{"compound": "amorphous InGaZnO_x (In/Ga/Zn molar ratio 5/1/6)", "system": "O atom (bonded to 2 In and 2 Zn; 2.71 Å from the defect) at interstitial H (charge -1; as H on metal; nearest metals Zn at 1.7 Å, Zn at 1.8 Å, In at 2.6 Å, In at 2.9 Å and Ga at 3.0 Å)", "method": "DFT (r2SCAN)", "remark": "such values missed their lab check; a learned potential made the glass; usually not the lowest form at this charge", "¹⁷O quadrupolar coupling constant C_Q [MHz]": 2.22, "quadrupolar asymmetry parameter ηQ": 0.50}
{"compound": "low-density a-InGaZnO4 (ρ = 4.75 g/cm³)", "system": "O atom (bonded to 2 In, 1 Ga and 1 Zn; 3.28 Å from the defect) at an O vacancy (charge +2; the missing O was bonded to 2 In and 1 Ga; nearest metals In at 1.9 Å, In at 2.5 Å, Ga at 2.7 Å, Ga at 3.4 Å and In at 3.8 Å)", "method": "LAK on r²SCAN geometries", "remark": "such values missed their lab check; a learned potential made the glass", "¹⁷O quadrupolar coupling constant C_Q [MHz]": 1.53}